Calculated properties

1. TiSi on Si(110), with segregated Sc: r²SCAN interfacial energy 0.95 J/m²
2. TiSi2/AlP(001): r²SCAN interfacial energy 1.36 J/m²
3. NbAu2/AlN(000-1): r²SCAN interfacial energy 1.91 J/m²
4. WIr3/H-terminated diamond(100): r²SCAN interfacial energy 3.39 J/m²
5. C49-TiSi2/InAlP2(110): r²SCAN interfacial energy 1.11 J/m²
6. LuSi/Si(100), with segregated Er: r²SCAN interfacial energy 0.76 J/m²
7. TiN/BAs(001): r²SCAN interfacial energy 1.51 J/m²
8. WP2 on 6H-SiC(0001): r²SCAN interfacial energy 1.49 J/m²
9. LaZn/6H-SiC(000-1): r²SCAN interfacial energy 1.52 J/m²
10. AuZn on GaN(0001): r²SCAN interfacial energy 1.15 J/m²
11. La3In/GaAs(110): r²SCAN interfacial energy -2.16 J/m²
12. Ni2Si on Si(111), with segregated Al: r²SCAN interfacial energy 0.34 J/m²
13. MoSi2 on AlN(0001): r²SCAN interfacial energy 2.80 J/m²
14. Gd3Si5/Si(100), with segregated W: r²SCAN interfacial energy 1.29 J/m²
15. Zr3Si2/Si(100), with segregated Sc: r²SCAN interfacial energy 0.51 J/m²
16. MoSi2/Si(110), with segregated W: r²SCAN interfacial energy 1.44 J/m²
17. RuO2/3C-SiC(100): r²SCAN interfacial energy -3.27 J/m²
18. Au/BP(001): r²SCAN interfacial energy 0.86 J/m²
19. TiGa3 on ZnO(10-10): r²SCAN interfacial energy 0.50 J/m²
20. RhAs on ZnTe(110): r²SCAN interfacial energy 0.86 J/m²
21. Cr3Ge/SiGe(100): r²SCAN interfacial energy 1.38 J/m²
22. OsO2 on AlGaN2(10-10): r²SCAN interfacial energy 0.00 J/m²
23. TiB2/4H-SiC(0001): r²SCAN interfacial energy 1.46 J/m²
24. TaPt2/AlGaN2(10-10): r²SCAN interfacial energy 1.57 J/m²